First-principles data

CF2/Ge(111):H, with each top-layer Ge bonded to a single H, molecular adsorbate, areal density 0.80 nm⁻² by r2SCAN+rVV10 (remark: at best metastable, as a reacted form is lower in r2SCAN+rVV10) -> shortest bond from adsorbate C to surface H 1.25 Å, largest change in C-F bond length on adsorption 0.033 Å